We ran HSE06 on CH3 added to a Si dangling bond backed by two N and one O, near the interface between Si4O5N2 and the (001) face of Si (1.9 Å into the amorphous Si4O5N2 from interface 1) (remark: one site in one model) and found that its net spin moment (charge state 0) is 0.00 μB.
When an O vacancy with added 2 F near the interface of SiO2 on the polar faces of 4H-SiC (0.7 Å into the amorphous SiO2 from interface 2, the C face, (000-1), of 4H-SiC against SiO2) is calculated with HSE06 (remark: one site in one model), the net spin moment (charge state 0) is 0.00 μB.
We ran HSE06+D3(BJ) on the O interstitial near the amorphous HfO2/monolayer MoS2 interface (0.1 Å into the monolayer MoS2 from interface 1, bonded to 1 S at charge 0, bonded to 1 H + 1 Hf at charge -2) (remark: one site in one model) and found that its net spin moment (charge state -1) is 1 μB, its length of the O atom's shortest bond, to S (charge state -1) is 1.507 Å, its intrinsic atomic orbital (IAO) charge of the O atom (charge state -1) is -0.86 e and its largest Hirshfeld spin of one atom, on Mo (charge state -1) is 0.45 μB.
We ran HSE06 on Cl adatom on free-standing monolayer SnO (remark: such sites, shapes and spins missed their lab check) and found that its net spin moment (charge +1) is 0.0 μB, its distance from the Cl atom to its nearest neighbour, Sn (charge +1) is 2.31 Å, its height of the Cl atom above the sheet's outer atomic plane (charge +1) is 1.87 Å, its Bader charge of the Cl atom (charge +1) is -0.58 e, its net spin moment (charge 0) is 1 μB and its distance from the Cl atom to its nearest neighbour, Sn (charge 0) is 2.54 Å.
We ran HSE06 on Zn on Si's site near the interface of amorphous SiO2 on amorphous InGaZnO4 (model 2) (1.6 Å into the amorphous SiO2 from interface 2, at a site bonded to 4 O) (remark: one site in one model) and found that its net spin moment (charge state -1) is 1 μB, its length of the Zn atom's shortest bond, to O (charge state -1) is 1.827 Å, its intrinsic atomic orbital (IAO) charge of the Zn atom (charge state -1) is 1.55 e and its largest Hirshfeld spin of one atom, on O (charge state -1) is 0.81 μB.
When one O2 molecule on a freestanding single h-BN layer with a 10-atom fused double-ring pore whose 8 rim atoms are each mono-H-terminated (the relaxed defect's two sides differ, and one is called the upper, at the transition state for passing through) is calculated with HSE06-D3(BJ) on r2SCAN+rVV10 geometries (remark: the molecule can also react with the sheet), the net spin moment is 2 μB and the calculated gap between the filled and empty levels at Γ (in a periodic sheet of 94 atoms) is 2.60 eV.
When a Si dangling bond (Si_3≡Si•) with added O near the HfSiO4/Si(001) interface (0.6 Å into the Si from interface 2, the lower (001) face of Si against HfSiO4) is calculated with HSE06 (remark: one site in one model; the passivant also bonds to other atoms; the defect moves or rebonds away from this site; its rebonding leaves an atom further out short of a bond), the net spin moment (charge state +1) is 0.00 μB, the length of the O atom's shortest bond, to Si (charge state +1) is 1.573 Å and the intrinsic atomic orbital (IAO) charge of the O atom (charge state +1) is -0.83 e.
When one F atom on free-standing graphene with a divacancy (where it lands) is calculated with rev-vdW-DF2 on r2SCAN+rVV10 geometries (remark: the spin state depends on the k-mesh), the net spin moment is 0.00 μB.
We ran HSE06 on a vacant oxygen site near the boundary between the Al2O3 overlayer and indium-terminated InP(001) (4.6 Å into the amorphous Al2O3 from interface 1, the upper cation-terminated (001) face of InP against Al2O3, at a site bonded to 3 Al) (remark: one site in one model; a charge may be bound only by the small cell) and found that its net spin moment (charge state +1) is 1 μB, its shortest distance across the vacancy, Al-Al (charge state +1) is 3.36 Å and its largest Hirshfeld spin of one atom, on Al (charge state +1) is 0.48 μB.
We ran HSE06+D3(BJ) on an O vacancy with added F near the interface of amorphous HfO2 on monolayer WS2 (1.1 Å into the amorphous HfO2 from interface 1) (remark: one site in one model) and found that its net spin moment (charge state +1) is 0.00 μB, its length of the F atom's shortest bond, to Hf (charge state +1) is 2.069 Å and its intrinsic atomic orbital (IAO) charge of the F atom (charge state +1) is -0.50 e.
When a Ga vacancy near the interface of a SiO2 layer on a GaN(1-100) substrate (6.3 Å into the GaN from interface 1, at a site bonded to 4 N) is calculated with HSE06 (remark: one site in one model; a broken-symmetry spin state), the net spin moment (charge state +1) is 0.00 μB, the shortest distance across the vacancy, N-N (charge state +1) is 3.52 Å and the largest Hirshfeld spin of one atom, on N (charge state +1) is 0.76 μB.
We ran HSE06 on V_O near the SiO2/Ge(001) interface (5.3 Å into the amorphous SiO2 from interface 2, at a site bonded to 2 Si) (remark: one site in one model) and found that its net spin moment (charge state 0) is 0.00 μB and its shortest distance across the vacancy, Si-Si (charge state 0) is 2.33 Å.